First-principles data

r²SCAN+rVV10 predicts that Sb3NF6 (R3, rhombohedral) has an E_f of -1.93 eV per atom.
DFT (r2SCAN) gives BaSr2BiI2Br (P4/mmm, tetragonal) a bulk elastic modulus of 24 GPa.
DFT (r2SCAN) predicts that Ba5Lu2Hf2O11F2(001) surface (I4/mmm, tetragonal) has a γ_surf of 0.35 J m-2.
DFT (r2SCAN) gives Cs2CaLa2Ti4O13 (Cmc21, orthorhombic) a net magnetic moment μ of 0.00 μB per atom.
DFT (r2SCAN) gives TlSc3Ta11C7S14 (R3, rhombohedral) an E_f of -1.10 eV per atom.
DFT (r2SCAN) gives YCd2Ga (Pmma, orthorhombic) a crystallographic density D_x of 7.01 g cm⁻³, a cohesive energy (E_coh) of 2.61 eV per atom and a density of states at the Fermi level of 0.45 per eV per atom.
the study of adsorption in HSE06 (starting from r²SCAN's structures) gives 2H-BaNiO3(10-10) surface (P63/mmc, hexagonal) (slab: large) an E_ads of OH (HSE06) of 1.85 eV.
DFT (r2SCAN) predicts that the (100) surface of VNiPt (Ama2) has an electron work function of 4.98 eV.
DFT (r2SCAN) gives the (103) surface of MgNb2Ir2Zn3 (I-42d) (remark: perhaps lowered by a distortion) a γ_surf of 2.04 J m-2.
hybrid DFT (HSE06) predicts that hollandite-type IrO2 has a theoretical lowest direct bandgap of 0.39 eV.
DFT (r2SCAN) gives Lu2O2Te (Pnma, orthorhombic) a bulk elastic modulus of 94 GPa.
DFT (r2SCAN) predicts that ordered In0.5Al1.5O3 (Pna21, orthorhombic) has a volume of 10.1 Å³ per atom.
DFT (r2SCAN) gives Co3GaB (Pm-3m) a crystallographic density D_x of 8.04 g cm⁻³, a decomposition energy (negative if stable) of 188 meV atom⁻¹, a cohesive energy (E_coh) of 4.64 eV per atom and a density of states at the Fermi level of 0.35 per eV per atom.
DFT (PBEsol) predicts that CaGaAlSi (P-3m1, trigonal) has a modulus of rigidity (G) of 35 GPa and an E of 88 GPa.
a learned potential, on a structure that the potential relaxed and DFT didn't predicts that CuTi2O4 (Fd-3m, cubic) has a volume of the MLFF-optimized structure without DFT optimization of 10.77 Å³ per atom, a MLIP formation energy (MLIP-relaxed structure, no DFT relaxation) of -2.601 eV per atom and a ML-potential decomposition energy (negative if stable, structure relaxed by the potential and not by DFT) of 198 meV atom⁻¹.
hybrid DFT (HSE06) predicts that K6PdI4 (R-3c) has a theoretical band gap of 1.73 eV.